First-principles data

crystal; symmetry; system; method; remark; surface energy σ [J m⁻²]
Ni2GeSi (100) surface; P21; film thickness 18.2 Å; MACE-MPA-0 (machine-learned potential); -; 0.72
AlGaNAs (11-20) surface; P3m1; film thickness 7.1 Å; PBE; doubtful: it includes the strain energy of another functional's geometry; 0.12
ZnNaF3 (001) surface; Pnma; film thickness 10.8 Å; PBEsol; -; 0.50
Co2Ru (0001) surface; P-3m1; film thickness 6.1 Å; PBE; "not the ground state; doubtful: it includes the strain energy of another functional's geometry"; 2.36
Al3PAs2; P3m1; (11-20) surface, 9.9 Å film; r2SCAN; doubtful: it includes the strain energy of another functional's geometry; 0.91
211 MAX phase AlNb2C (11-20) surface; -; film thickness 7.8 Å; MACE-MPA-0 (machine-learned potential); -; 2.32
MnCo2; P-3m1; (0001) surface, 5.9 Å film; PBEsol; doubtful; 2.56
ilmenite-type ZnSnO3; R-3; (0001) surface, 4.8 Å film; SevenNet-0 (machine-learned potential); -; 0.32
Sn2Si2Ge3C; Cm; (010) surface, 9.7 Å film; PET-MAD-S 1.6 (machine-learned potential); -; 0.58
Ca4SiGe (101) surface; P4/mmm; film thickness 16.4 Å; PBEsol; -; 0.54
AlInCu2O4 (11-20) surface; P-3m1; film thickness 6.2 Å; PBE; -; 0.57
Ga3AlAs4 (010) surface; Cm; film thickness 7.9 Å; PBEsol; doubtful: it includes the strain energy of another functional's geometry; 0.66
TiTa2W3; P2/m; (100) surface, 8.4 Å film; PBE; -; 3.13
SnCdAs2 (11-20) surface; R-3m; film thickness 6.0 Å; rSCAN; doubtful: it includes the strain energy of another functional's geometry; 0.64
SbSe3 (100) surface; P4/mmm; film thickness 11.6 Å; r2SCAN; doubtful: it includes the strain energy of another functional's geometry; 0.07
B4 ZnO (10-10) surface; -; film thickness 5.6 Å; MACE-MPA-0 (machine-learned potential); -; 0.81
SnIn3 (010) surface; Cm; film thickness 11.0 Å; r2SCAN+D3(BJ)+SOC; doubtful: it includes the strain energy of another functional's geometry; 0.41
Ag4SeTe; Pc; (010) surface, 8.7 Å film; PET-MAD-S 1.6 (machine-learned potential); doubtful; 0.49
Mo2W (010) surface; Fmmm; film thickness 4.4 Å; PBEsol; -; 3.12
SrAgAs; P63/mmc; (11-20) surface, 6.7 Å film; PBE; doubtful: it includes the strain energy of another functional's geometry; 0.83
ReMgN2 (11-20) surface; P63/mmc; film thickness 5.8 Å; PBEsol; -; 1.64
AlGa2P2Sb (11-20) surface; P3m1; film thickness 8.0 Å; PBEsol; -; 0.64
ZrHfS4 (010) surface; P21/c; film thickness 6.3 Å; PET-OMat-S (machine-learned potential); -; 0.28
karrooite (Ti2MgO5); Cmcm; (001) surface, film thickness 10.1 Å; SevenNet-l3i5 (machine-learned potential); -; 1.04